First-principles data

* monoclinic Tl$_{3}$CdCl$_{5}$(113) (space group C2/m): r2SCAN+rVV10 surface energy 0.27 J/m²
* monoclinic Cd$_{6}$Te$_{5}$S (space group Cm): r2SCAN+rVV10 bulk modulus 45 GPa
* γ-WO$_{3}$(001), on: cation: r2SCAN+U adsorption energy of H2O on a metal or metalloid ion -1.00 eV, adsorption energy of NH3 on a metal or metalloid ion -1.29 eV, adsorption energy of H2O on a metal or metalloid ion less that of NH3 0.30 eV
* rhombohedral Fe$_{4}$Ni$_{5}$Al$_{10}$ (space group R-3m): r²SCAN net magnetic moment 0.00 μB per atom
* hexagonal FrAc$_{2}$SbTe$_{2}$ (space group P6$_{3}$/mmc): r2SCAN+D4 formation energy -1.58 eV per atom
* tetragonal Pt$_{2}$MnAl(213) (space group I4/mmm): r²SCAN surface energy 1.70 J/m²
* tetragonal TiW$_{2}$MnFe$_{5}$Al$_{3}$(106) (space group I-4m2), no spin: r²SCAN (remark: may be polar) surface energy 3.70 J/m²
* NaNdSe2 (space group R-3m): r2SCAN+rVV10 bulk modulus 41 GPa
* orthorhombic Ca$_{3}$MnN$_{3}$ (space group Cmcm): HSE calculated least direct gap 1.77 eV
* orthorhombic TiTa$_{3}$Si$_{2}$(100) (space group F222): r²SCAN surface energy 2.67 J/m²
* trigonal MnNi$_{2}$Sn$_{2}$(0001) (space group P-3m1): r²SCAN surface energy 0.78 J/m²
* triclinic Sc$_{11}$Ga$_{4}$SnO$_{24}$ (space group P1): HSE net magnetic moment 0.00 μB per atom
* Rh2W3O12 (space group Pbcn): r2SCAN+U net magnetic moment 0.00 μB per atom
* tetragonal Ru$_{2}$Al$_{2}$Si(001) (space group I4/mmm): r²SCAN work function 2.90 eV
* tetragonal Nb$_{5}$Tl$_{2}$Te$_{2}$ (space group P4/mmm): r2SCAN+rVV10 density 9.12 g/cm³, energy above competing phases 43 meV/atom, cohesive energy 5.03 eV/atom, states at Fermi level 0.74 per eV per atom
* rhombohedral Ge$_{5}$V$_{6}$O$_{25}$ (space group R-3): r²SCAN bulk modulus 36 GPa
* trigonal KY$_{3}$O$_{4}$F$_{2}$(01-13) (space group P-3m1): r2SCAN+rVV10 surface energy 0.95 J/m²
* SiBCP (space group P3m1), interstitial H: the study of a defect (r2SCAN+rVV10, against HSE06's band edges) defect's formation energy in mid-gap, under the growth that favours it 2.24 eV
* BiCu2SbSe4 (space group Pmn21): r2SCAN+D4 volume 24.1 Å³ per atom
* tetragonal TcIn$_{14}$Al$_{16}$SnSb$_{32}$ (space group P-42m): r2SCAN+rVV10 volume 31.7 Å³ per atom
* cubic PrOs$_{2}$(100) (space group Fd-3m): r2SCAN+rVV10 work function 3.50 eV
* monoclinic TlSbO$_{4}$ (space group P2/c): an optimally tuned hybrid (PBE-based) tuned share of exact exchange at short range 21.0 %, spread of the Wannier function that it's tuned on 0.86 Å²
* hexagonal HfS$_{2}$ (space group P6$_{3}$mc): r2SCAN+D4 bulk modulus 34 GPa [measured: HfS2 (P-3m1): bulk modulus 31.9 GPa]
* rhombohedral LiAlC (space group R-3m): r2SCAN+rVV10 net magnetic moment 0.00 μB per atom
* orthorhombic Zr$_{5}$Pd$_{6}$Sn$_{9}$ (space group P222$_{1}$): r²SCAN energy above competing phases 32 meV/atom, states at Fermi level 0.10 per eV per atom
* orthorhombic MgSi$_{2}$B$_{12}$ (space group Pbcm): r²SCAN calculated band gap 1.53 eV
* monoclinic CsHg$_{2}$AuSi$_{2}$Te$_{6}$ (space group P2/c): r2SCAN+rVV10 energy above competing phases 87 meV/atom
* monoclinic Gd$_{2}$Si$_{2}$O$_{7}$ (space group P2$_{1}$/c): r²SCAN shear modulus 54 GPa, Young's modulus 139 GPa
* tetragonal LaGeSe (space group P4/nmm): r²SCAN formation energy -1.41 eV per atom
* orthorhombic Ba$_{5}$Mo$_{3}$S$_{11}$ (space group Aem2): HSE calculated least direct gap 1.26 eV
* Tl2HfO3 (space group Pnma): r²SCAN shear modulus 24 GPa, Young's modulus 59 GPa
* rhombohedral LiCa$_{3}$AlAs$_{2}$S$_{2}$ (space group R3m), Va$_\text{S}^{×}$ center: r2SCAN+rVV10 change of the net moment by a vacancy 0.00 μB